Computed values

When Hg4SiGe3Te4 (No. 156) ((0001) plane strained biaxially by -1.5%) is calculated with PET-OMat-S (machine-learned potential), the volume per atom is 29 Å3/atom.

We ran DFT-r2SCAN on CaScCu2Ge2 (No. 164) and found that its volume per atom is 18 Å3/atom.

We ran PET-OMAD-S (machine-learned potential) on ordered InAs0.625Sb0.375 (No. 160) and found that its volume per atom is 31 Å3/atom.

We ran PET-OMat-S (machine-learned potential) on Pb2SnSTeSe (No. 5) and found that its volume per atom is 30 Å3/atom.